First-principles data

Task: estimate the DD-r2SCANH+SOC result for KHCl2 (space group R-3m) (at the lattice parameters of TlHCl2).
Answer: computed Eg 9.2 eV

Q: What does DFT-PBEsol give for Y4O (space group Pm-3m) (remark: without LO-TO splitting)?
A: The highest Γ-point phonon frequency is 273 cm^-1.